## orthorhombic LaCN2F (space group Cmcm, #63), phosphorus substitutional on nitrogen (PN), on 1 of 20 sublattice sites
PBEsol results
ΔE_sub: 3.11 eV

## triclinic Cd8S4SeTe3 (space group P1, #1), neutral missing sulfur atom (VS) (site 1 of 4), vs. pure elements, 32 atoms/cell
HSE06 results
remark: doubtful: it includes the strain energy of another functional's geometry
E_form: 2.78 eV

## trigonal strontium borophosphate (space group P3121, #152), neutral missing oxygen atom (VO) (next to 2 B), periodic cell with 24 atoms
PBEsol results
calculated largest eigenvalue gap in the neighborhood of the Fermi level: 4.524 eV
calculated energy of the lowest unoccupied state relative to the highest occupied state: 4.524 eV

## layered LiRhO2 (space group R-3m), (11-20) surface, 6.1 Å film
r2SCAN results
surface formation energy: 2.21 J m-2

## tetragonal TaNa2RbSe4 (space group I-42m, #121), (100) slab, film 11.3 angstroms in thickness
r2SCAN+D3(BJ) results
VBM depth below vacuum: 6.04 eV

## rhombohedral Ga8Pd6Mg (space group R-3, #148), (10-11) slab, film 11.8 angstroms in thickness
rev-vdW-DF2 results
remark: doubtful: it includes the strain energy of another functional's geometry
surface formation energy: 1.30 J m-2

## hexagonal RuWB4 (space group P-6m2, #187)
r2SCAN results
near-Fermi-level density of states (DOS, window half-width ≈ 0.4 eV): 0.294 states/eV per atom

## tetragonal PtCoFe2 (space group I-4m2, #119), (100) slab, film 3.6 angstroms in thickness
SevenNet-l3i5 (machine-learned potential) results
surface formation energy: 1.36 J m-2

## antifluorite potassium polonide, (111) slab, film 19.1 angstroms in thickness
HSE12 results
VBM depth below vacuum: 4.06 eV

## tetragonal V3TaO10 (space group P-4m2, #115), nitrogen substitutional on oxygen (N(O)) (next to 1 V), 5% N-doped
GW (G0W0 from HSE06) results
calculated largest eigenvalue gap in the neighborhood of the Fermi level: 2.449 eV
calculated energy of the lowest unoccupied state relative to the highest occupied state: 2.449 eV

## tetragonal AuNb (space group P4/mmm, #123), (110) slab, film 6.0 angstroms in thickness
r2SCAN results
mean nearest-neighbour distance: 2.808 Å
distance between the top and bottom atomic planes of the slab: 3.981 Å
shortest nearest-neighbor distance: 2.777 Å

## orthorhombic AlIn2NiIr2Ti3 (space group Amm2, #38), (010) slab, film 6.3 angstroms in thickness
r2SCAN+rVV10 results
near-Fermi-level density of states (DOS, window half-width ≈ 0.2 eV): 1.015 states/eV per atom

## monoclinic Cu3TiO4 (space group Cm, #8)
r2SCAN results
E_form: -1.52 eV/atom

## tetragonal CoRhP (space group P4/nmm, #129)
HSE06 results
near-Fermi-level density of states (DOS, window half-width ≈ 0.4 eV): 0.530 states/eV per atom

## orthorhombic In2Mg5Sr (space group Immm, #71), aluminum substitutional on indium (AlIn), on 1 of 6 sublattice sites
optB86b-vdW results
remark: doubtful: it includes the strain energy of another functional's geometry
ΔE_sub: 0.36 eV

## tetragonal Ga5MnZr (space group P4/mmm, #123), neutral zirconium-on-gallium antisite (ZrGa) (11-fold site), vs. pure elements, 28 atoms/cell
MACE-MPA-0 (machine-learned potential) results
E_form: 0.22 eV

## orthorhombic Sc2SbS (space group Pnma, #62)
PET-MAD-S 1.6 (machine-learned potential) results
softest optical mode frequency at q = 0 (negative if unstable): 73.70 cm^-1

## monoclinic silver metaborate (space group C2/c, #15), (001) slab, film 9.5 angstroms in thickness
HSE06 results
electron affinity (EA): 3.79 eV

## Al3InS4 (space group Pm)
r2SCAN50 results
calculated bandgap energy: 4.75 eV

## rhombohedral CuIrMg2O6 (space group R3, #146), neutral missing magnesium atom (VMg) (site 1 of 2), vs. pure elements, 40 atoms/cell
r2SCAN results
remark: doubtful
E_form: 7.03 eV

## monoclinic AgSrO2 (space group C2/m, #12), (110) slab, film 14.3 angstroms in thickness
r2SCAN results
electron work function: 5.37 eV

## tetragonal LiNaRb2Te2 (space group P-4m2, #115)
LDA results
volume: 32.2 Å³ per atom

## monoclinic AlAgSr2 (space group P21/m, #11), (100) slab, film 11.9 angstroms in thickness
HSE06 results
calculated bandgap energy: 0.00 eV

## hexagonal RhMn5 (space group P-62m, #189), (10-10) slab, film 15.1 angstroms in thickness
HISS results
electron work function: 4.42 eV